LiBe₂AlGe₄S₈Cl₈ [Cc, #9] (temperature: 300) was studied in r²SCAN, where its 4-phonon to total scattering rate ratio for heat-carrying modes (phonon BTE, r2SCAN, 300 K) equals 16.0 % and its MFP below which phonons contribute 50% of κ_lat at 300 K (r²SCAN, BTE) equals 16.9 nm.